DFT results

Cs2 Te3 (Cmc21, orthorhombic), positive charge carriers (holes) by r2SCAN+SOC (remark: The undoped crystal's own electrons and holes change the coefficient by 10 μV/K or more up to 10¹⁸ per cm³ at 600 K and up to 10¹⁹ at 900 K, and the second set's often at heavier doping and lower temperature too. Those values, of which some even have their sign reversed, hang on the gap, and on giving electrons and holes the same relaxation time. r2SCAN usually makes a gap too narrow. HSE06 gives these bands a gap of 1.08 eV) → Seebeck coefficient at 900 K (doping 1e+18 per cm³) -322 μV/K, Seebeck coefficient at 900 K (doping 1e+19 per cm³) 115 μV/K, Seebeck coefficient at 900 K (doping 1e+20 per cm³) 356 μV/K, Seebeck coefficient at 900 K (doping 1e+21 per cm³) 164 μV/K
MgAgAs-type ErPdSb by r²SCAN → mean electronic permittivity 15.85
gadolinium disulfide (P21/c, monoclinic) by r²SCAN → theoretical least direct gap 1.42 eV
Li4P4O8N4H4·4H2O (P-1) by r²SCAN → static dielectric constant 4.4